Computed values

Al5InSbAs5 [No. 25] by r²SCAN → volume 24.7 Å3/atom
Al2Mg3Si3O12 [No. 230], neutral missing O atom, 80-atom supercell, referenced to the pure elements by r²SCAN → E_form 6.36 eV
Nb2W2Mo3C7 [P3m1], Ag substituting for Mo (site 2 of 3), 11.1% Ag by HSE06 → DOS near EF (about ±0.4 eV) 0.263 states/eV per atom
In6Se5S [No. 156], Cl substituting for S, substitution level 1/4 by r2SCAN+rVV10 → substitutional energy 0.71 eV
Ni7GeSb2P2 [No. 139], As substituting for Ge, substitution level 1/4 by r²SCAN → unit cell dimension a 3.574 Å, cell length c 27.19 Å, ⟨d⟩ from the doped site to its 12 NNs 2.527 Å, lattice volume change on a per-atom basis 0.143 %
Mg5PtZn4 [P4/mmm] by PBEsol → DOS near EF (about ±0.4 eV) 0.299 states/eV per atom
InZr4SiC2 [No. 187], neutral missing Zr atom (site 2 of 2), 32-atom supercell, referenced to the pure elements by MACE-MPA-0 (machine-learned potential) → E_form 4.22 eV
GaIn4As5 [No. 82], (100) surface, film 14.2 angstroms in thickness by HSEsol → ionization energy 5.01 eV
Pd3RhCa4 [No. 123], neutral missing Pd atom (site 2 of 3), simulation box of 32 atoms by PBEsol → DOS near EF (about ±0.4 eV) 0.399 states/eV per atom
Ni2YCaAs2 [No. 194], neutral missing Y atom, 36-atom supercell, referenced to the pure elements by AM05 (remark: doubtful: it includes the strain energy of another functional's geometry) → E_form 5.23 eV
Ga2CuPdBa [No. 129], (110) surface, film 4.4 angstroms in thickness by LDA (remark: doubtful: it includes the strain energy of another functional's geometry) → surface energy 0.98 J m⁻²
MoTaO4 [No. 65] by r²SCAN → unit cell dimension a 6.944 Å, lattice constant b 6.980 Å, cell length c 2.822 Å, mass density 8.278 g/cm³, average nearest-neighbor distance ⟨dNN⟩ 2.000 Å, minimum distance between any two atoms 1.994 Å
Al4InN5 [No. 44], neutral missing In atom, 50-atom supercell, referenced to the pure elements by r2SCAN+D4 (remark: doubtful: it includes the strain energy of another functional's geometry) → E_form 5.89 eV
Pb4SSeTe2 [No. 6], neutral S on the Se site, simulation box of 32 atoms by PBEsol → calculated energy gap between occupied and unoccupied states 0.033 eV
In4SbSe3 [No. 139], (100) surface, film 5.9 angstroms in thickness by LDA → DOS near EF (about ±0.2 eV) 0.272 states/eV per atom
RbAlSbH [R3m] by HSE06 → ΔEf -0.42 eV per atom
NiCs2Po2 [No. 71], (010) surface, film 12.6 angstroms in thickness by GAM → work function Φ 3.29 eV
TlSc3B [No. 166], Se substituting for B, substitution level 1/7 by rev-vdW-DF2 (remark: doubtful: it includes the strain energy of another functional's geometry) → substitutional energy -2.38 eV
Sn2In3Ag2 [No. 12] by PBEsol (remark: without LO-TO splitting) → highest Γ-point phonon frequency 152 cm⁻¹
BaHfAs2 [P63/mmc], (11-20) surface, 6.0 Å film by HSE06 → work function Φ 3.32 eV
Cs2MgCl4 [I4/mmm], (100) surface, 12.6 Å film by HSE06 → surface energy 0.18 J m⁻²
magnesium orthosilicate [No. 36], Sc substituting for Mg (4-fold site), substitution level 1/12 by PET-OMat-S+D3(BJ) (machine-learned potential) → substitutional energy -0.34 eV
SnAg3 [No. 139] by LDA → DOS near EF (about ±0.4 eV) 0.297 states/eV per atom
Zn2Cd2Se3Te [No. 8], Br substituting for Se (site 1 of 6), substitution level 1/12 by HSE06 → calculated largest gap near EF 1.404 eV, calculated energy gap between occupied and unoccupied states 0.000 eV